DFT results

r²SCAN-D4//PBE0-D3(BJ) predicts that the gas-phase reaction Al(N(CH3)2)2Cp → AlH(N(CH3)2)Cp + CH3NCH2 (remark: the same calculation in ωB97M-V missed its lab check on main-group barriers) has an activation enthalpy of an individual reaction step at 298 K of 160.5 kJ/mol.

rev-vdW-DF2//r²SCAN+rVV10 gives the reaction Zr* + 4 F* + 2 Hhfac(g) → Zr vacancy + ZrF2(hfac)2(g) + 2 HF(g) at a top Zr atom (originally bonded to 6 F) on β-ZrF4(-111) (1.80 nm² cell) (remark: r2SCAN+rVV10 missed its lab check on which materials etch) an overall reaction energy per removed atom of 1.81 eV.

optB88-vdW//rev-vdW-DF2 predicts that the reaction 4 RuAl(s) + [Al(N(CH3)2)3]2(g) → 6 AlN(s) + 4 Ru(s) + 3 C(s) + 9 CH4(g) (remark: this method missed its lab check, putting depositions too far uphill) has a ΔE_elec of reaction of -14.43 eV, a ΔG_rxn (200 °C, each gas at 1 bar) of -19.76 eV, a ΔG_rxn (300 °C, each gas at 1 bar) of -20.70 eV and a ΔG_rxn (400 °C, each gas at 1 bar) of -21.62 eV.

rev-vdW-DF2 predicts that the reaction SiH4* → SiH3* + H* on Ni/Si-terminated NiSi(111) precovered with 1.9 (Cp) per nm² (1.54 nm² surface supercell) (remark: this method missed its lab check on clean surfaces' barriers; the surface itself rearranges) has a forward activation barrier from the adsorbed reactant of 0.02 eV, a reverse activation barrier from the separately adsorbed products of 1.24 eV and a transition-state energy relative to the gas-phase reactant of -0.24 eV.

optB88-vdW//rev-vdW-DF2 gives c-[CCCH2CH2CHCCH2CH]* → CCH2CH2CHCCH2CHC* on Ir(211) (remark: not checked against measurements) a Δ_rE for separately adsorbed species of -0.09 eV.

harmonic transition-state theory on RPBE//rev-vdW-DF2 predicts that the reaction SiH4* → SiH3* + H* on Si-terminated CoSi2(111) precovered with 3.6 CO per nm² (1.12 nm² surface supercell) has a log10 k_b (s⁻¹ per site, unit coverages) at 300 °C of 5.0 and a log10 of the unblocked reaction probability per gas-surface encounter at 300 °C (no blocking by the layer) of -10.1.

PBEsol with spin–orbit coupling + Landauer transport gives the Σ59 (553)[1-10] symmetric tilt grain boundary in rock-salt TaC (remark: the same calculation in r2SCAN missed its lab check on pure metals' clean boundaries) an area-normalized resistance of 1.23 fΩ m², a mean electron reflectivity of 58.0 % and an area-normalized Landauer conductance of 0.4720 ×10¹⁵ S/m².

rev-vdW-DF2 gives MoHCp(CO) adsorbed on Mo(110) a r(C–O) within the adsorbate of 1.34 Å and a r(Mo–H) within the adsorbate of 1.90 Å.

PBEsol on r²SCAN+rVV10 geometries gives La in place of Hf at the 180° domain wall on (010) in polar orthorhombic (Pca21) HfO2 (with the tetragonal pattern kept and the polar layers in register, charge -1, defect at (0, 0, 0) of the non-polar parent's cell, one defect per 106 Å² of wall, wall moving with oxygen staying in its cation tetrahedron) (remark: not checked against measurements; uncorrected for its images' field, which can attract the wall) an activation energy of the single wall step that crosses the defect, taken in the easier direction of 0.128 eV, an E_b (wall step through the defect, harder direction) of 0.549 eV, an overall migration barrier of the domain wall past the defect in the easier direction of 0.689 eV and an overall energy barrier for the domain wall to pass the defect, harder direction of 0.873 eV.

a mean-field microkinetic model on r²SCAN+rVV10//rev-vdW-DF2 (worse than guessing on published processes) gives thermal ALD of Al3Sc on Al/Sc-terminated Al3Sc(111) from Sc(Me-amd)Cp2, then Al(CH3)3 (doses: 10 Pa for 2 s then 100 Pa for 10 s, with 5 s purges, Me-amd: N,N'-dimethylacetamidinate) (remark: this model missed its lab check; the model has no sink for the precursor's carbon, so any that stays limits growth; no growth of Al3Sc, with solid C favoured; that may be false, as this functional puts deposition too far uphill; the co-reactant alone keeps depositing its own metal; not yet steady) a net Al growth per cycle at 300 °C of 0.81 atoms/nm² and a net Sc growth per cycle at 300 °C of 0.00 atoms/nm².

PBEsol ΔSCF on r²SCAN geometries predicts that a Cu interstitial defect in 4H-silicon carbide (P6_3mc) (4H polytype, charge +1, atom: C with 4 Si at 1.85 to 1.99 Å and 1 Cu at 1.96 Å, 2.0 Å from the defect) (remark: such values missed their lab check) has a C 1s BE shift referenced to the same crystallographic site in the pristine host of 0.85 eV and a C 1s core-level binding energy shift relative to the average over C sites in the perfect crystal of 0.87 eV.

r²SCAN+rVV10 gives the ligand transfer F* + BCl3 → Cl* + BFCl2, which hands Cl to a top Ga atom (originally bonded to 5 F) on GaF3(01-12) surface at its five-coordinated site (surface unit cell of 2.01 nm²) (remark: the saddle may be that of another motion) a Bader atomic charge of the reacting gallium atom in the transition-state structure of 2.12 e, a Bader atomic charge of the reacting fluorine atom in the transition-state structure of -0.85 e, a Bader atomic charge of the reacting boron atom in the transition-state structure of 2.26 e and a Bader atomic charge of the reacting chlorine atom in the transition-state structure of -0.59 e.